We ran MACE-MPA-0 (machine-learned potential) on MnRe3Al2 (Amm2) and found that its volume is 13.8 Å³ per atom.
We ran vdW-DF2 on Ta2NbAsP2 (Amm2) (remark: doubtful: it includes the strain energy of another functional's geometry) and found that its formation energy is -0.54 eV per atom.
We ran PET-MAD-S 1.6 (machine-learned potential) on Al3GaNPAs2 (Cm) and found that its formation energy is -0.63 eV per atom.
When a neutral Mg vacancy (6-fold site) in Mg2CuTeO6 (P1) (30-atom cell) is calculated with TASK (remark: doubtful), the net spin moment of the cell is 3 μB.
When Ga8P2As4BiSb (I-42m) is calculated with PET-MAD-S 1.6 (machine-learned potential), the volume is 23.9 Å³ per atom.
We ran r²SCAN on S substituting for P (next to 1 Ga and 3 In) in In5Ga2P2As5 (Cm) (1 in 6) and found that its substitution energy is 0.05 eV.
When neutral Cu on the Si site (site 3 of 3) in Ca2Cu4Si3P (P4mm) (40 atoms/cell) is calculated with HISS, the density of states within about 0.4 eV of the Fermi level is 0.201 states/eV per atom.
We ran r2SCAN+SOC on the (10-10) Mg3La3Au2In surface (P-62m) (film thickness 13.1 Å) and found that its density of states within about 0.2 eV of the Fermi level is 0.725 states/eV per atom.
We ran SOGGA on a neutral As-site vacancy (4-fold site) in FeAs2O (Pmc21) (32-atom cell, chemical potentials of the pure elements) (remark: doubtful: it includes the strain energy of another functional's geometry) and found that its formation energy is 0.91 eV.
We ran AM05 on In at the Al position in CaAu8Al4 (C2/m) (1-in-8 replacement) (remark: doubtful: it includes the strain energy of another functional's geometry) and found that its substitution energy is 0.93 eV.
When Zr4NbN4 (I4/m) is calculated with HSE06 (remark: doubtful: it includes the strain energy of another functional's geometry), the formation energy is -1.62 eV per atom.
When Ti2TaGe6 (C222) is calculated with PET-OMAD-S (machine-learned potential), the shear modulus (Hill average) is 90.63 GPa, the Young's modulus (Hill average) is 221.0 GPa, the Poisson's ratio (Hill average) is 0.219, the longitudinal speed of sound in a polycrystal is 5.465 km/s, the transverse speed of sound in a polycrystal is 3.278 km/s and the elastic Debye temperature is 432.2 K.
We ran HSE06 on the (100) Pu2Ni2Sn surface (P4/mbm) (film thickness 10.6 Å) (remark: not the ground state) and found that its calculated band gap is 0.00 eV.
When a neutral Au-site vacancy in CsRbAuP (Amm2) (32 atoms/cell) is calculated with r²SCAN (remark: doubtful: the moment doesn't fit the electron count, so bands are partly filled on this k-mesh), the net spin moment of the cell is 0.777 μB and the largest spin moment on one atom is 0.155 μB.
When the (110) YScZnIn surface (F-43m) (film thickness 7.5 Å) is calculated with PET-OMat-S (machine-learned potential), the surface energy is 0.98 J/m².
We ran HSE06 on Ge3SeTe2 (P3m1) and found that its electron effective mass is 0.22 electron masses.